First-principles data

K2NaCdF6 (I4/m, tetragonal) by PET-MAD-S 1.6 (machine-learned potential) → E_form -2.6 eV atom⁻¹
Ag2SbTe2Se (Cmc21, orthorhombic) by r2SCAN+rVV10 (remark: doubtful: it includes the strain energy of another functional's geometry) → E_form 0.0 eV atom⁻¹
HfZrSiGeO8 (I-4m2, tetragonal) by WC (remark: doubtful: it includes the strain energy of another functional's geometry) → E_form -2.9 eV atom⁻¹
WIr3 (Pmmn, orthorhombic) by r²SCAN → E_form -0.3 eV atom⁻¹
In4Al2P3Sb2As (R3, rhombohedral) by MS0 (remark: doubtful: it includes the strain energy of another functional's geometry) → E_form -0.3 eV atom⁻¹
HfTi2GeO8 (Immm, orthorhombic) by r²SCAN → E_form -3.0 eV atom⁻¹
Hf2TaSe4Te2 (C2/m, monoclinic), two-dimensional structure, 1 layer thick by PET-OMat-S (machine-learned potential) (remark: doubtful: it includes the strain energy of another functional's geometry) → E_form -1.0 eV atom⁻¹
InCu3O2 (Cmce, orthorhombic) by PBEsol → E_form -0.4 eV atom⁻¹
SnGeSi2O8 (P1, triclinic) by PBEsol → E_form -2.2 eV atom⁻¹
Cu3AgHg2Si2Se4Te4 (C2, monoclinic) by MACE-MPA-0+D3(BJ) (machine-learned potential) → E_form -0.1 eV atom⁻¹
Y2BiTe (R-3m, rhombohedral) by LDA (remark: doubtful: it includes the strain energy of another functional's geometry) → E_form -1.2 eV atom⁻¹
Ir4Bi4TeS3 (R3, rhombohedral) by r²SCAN → E_form -0.3 eV atom⁻¹
Sr3Zn11 (Immm, orthorhombic) by MACE-MPA-0 (machine-learned potential) → E_form -0.2 eV atom⁻¹
Sb2SSeTe (C2/m, monoclinic), two-dimensional structure, 1 layer thick by TM (remark: doubtful: it includes the strain energy of another functional's geometry) → E_form -0.2 eV atom⁻¹
TaNb2Al9 (C2/m) by r²SCAN → E_form -0.5 eV atom⁻¹
Ti2Nb2CN3 (P4mm, tetragonal) by N12 (remark: doubtful: it includes the strain energy of another functional's geometry) → E_form -1.2 eV atom⁻¹